Computed values

r²SCAN ΔSCF on r²SCAN+rVV10 geometries run on hydroxylated monoclinic ZrO2(-111) surface (4.5 bridging OH/nm²), surface Zr atom (bonded to 6 O, and to C of the adsorbate; 1.2 Å below the adsorbate-free surface's top heavy atom) beside intact adsorbed MgCp2, θ = 0.75 nm⁻² (remark: its lab check passed, but had no case like this; partly dissociated, with a bond stretched by over 18%; a bond of the surface opens; less sure, as electrons probably drifted into a level that the hole pulls down; less sure for a transition metal in a compound) finished: Zr 3d5/2 binding energy shift relative to the substrate peak = 0.10 eV, final-state term of ΔEB(Zr 3d5/2) relative to the substrate peak = -0.16 eV